Calculated properties

TiMo2VSi4 (space group Pmm2) by PET-MAD-S 1.6 (machine-learned potential) → shear modulus (Hill average) 80.65 GPa, Young's modulus (Hill average) 209.5 GPa, Poisson's ratio (Hill average) 0.299, longitudinal speed of sound in a polycrystal 6.875 km/s, transverse speed of sound in a polycrystal 3.683 km/s, elastic Debye temperature 507.3 K
Sn3PbS3Se (space group Cm) by r2SCAN → shear modulus (Hill average) 17.77 GPa, Young's modulus (Hill average) 45.44 GPa, highest zone-centre vibration of the computed cell 218.0 cm⁻¹, Poisson's ratio (Hill average) 0.279, longitudinal speed of sound in a polycrystal 3.159 km/s, transverse speed of sound in a polycrystal 1.750 km/s
LiHfRhGe (space group F-43m) by PBEsol → shear modulus (Hill average) 72.48 GPa, Young's modulus (Hill average) 188.0 GPa, elastic constant C11 209.5 GPa, elastic constant C12 126.8 GPa, elastic constant C44 105.5 GPa
Zr4Fe4AlGa (space group C2/m) by SevenNet-l3i5 (machine-learned potential) → shear modulus (Hill average) 27.91 GPa, Young's modulus (Hill average) 78.16 GPa, highest zone-centre vibration of the computed cell 323.5 cm⁻¹, energy of mixing from Zr2Fe2Al and Zr2Fe2Ga in the Immm structure -2.237 meV/atom, Poisson's ratio (Hill average) 0.400, longitudinal speed of sound in a polycrystal 4.881 km/s
Pd9Al2Cd (space group P-3m1) by SevenNet-0 (machine-learned potential) → shear modulus (Hill average) 35.04 GPa, Young's modulus (Hill average) 97.80 GPa, elastic constant C11 215.5 GPa, elastic constant C12 129.5 GPa, elastic constant C13 120.9 GPa, elastic constant C33 230.5 GPa
Hf4Nb3 (space group I4/mmm) by PET-OMat-S (machine-learned potential) → shear modulus (Hill average) 33.24 GPa, Young's modulus (Hill average) 90.96 GPa, elastic constant C11 151.9 GPa, elastic constant C12 106.3 GPa, elastic constant C13 93.20 GPa, elastic constant C33 148.7 GPa
In6AlAs6P (space group R3m) by PBEsol → shear modulus (Hill average) 28.31 GPa, Young's modulus (Hill average) 73.19 GPa, elastic constant C11 102.3 GPa, elastic constant C12 40.31 GPa, elastic constant C13 33.54 GPa, elastic constant C33 110.4 GPa
InAlPSb (space group P222_1) by PBEsol+D3(BJ)+SOC → shear modulus (Hill average) 29.25 GPa, Young's modulus (Hill average) 76.21 GPa, Poisson's ratio (Hill average) 0.303, Vickers hardness (empirical estimate) 4.416 GPa, longitudinal speed of sound in a polycrystal 4.699 km/s, transverse speed of sound in a polycrystal 2.499 km/s
Rb2LiLuF6 (space group Fm-3m) by PET-MAD-S 1.6 (machine-learned potential) → shear modulus (Hill average) 22.76 GPa, Young's modulus (Hill average) 58.61 GPa, elastic constant C11 64.70 GPa, elastic constant C12 36.61 GPa, elastic constant C44 31.46 GPa, Poisson's ratio (Hill average) 0.287
Al2PBi (space group I-42d) by PET-MAD-S 1.6 (machine-learned potential) → shear modulus (Hill average) 33.63 GPa, Young's modulus (Hill average) 84.94 GPa, elastic constant C11 91.07 GPa, elastic constant C12 44.35 GPa, elastic constant C13 44.65 GPa, elastic constant C33 88.21 GPa
InGaAlN3 (space group Cm) by PET-OMAD-S+D3(BJ) (machine-learned potential) → shear modulus (Hill average) 81.04 GPa, Young's modulus (Hill average) 210.4 GPa, Poisson's ratio (Hill average) 0.298, Vickers hardness (empirical estimate) 12.24 GPa, longitudinal speed of sound in a polycrystal 6.962 km/s, transverse speed of sound in a polycrystal 3.732 km/s
BaCaCu2Ag2 (space group P-3m1) by PET-OMAD-S (machine-learned potential) → shear modulus (Hill average) 18.33 GPa, Young's modulus (Hill average) 48.48 GPa, elastic constant C11 83.71 GPa, elastic constant C12 38.80 GPa, elastic constant C13 33.72 GPa, elastic constant C33 48.73 GPa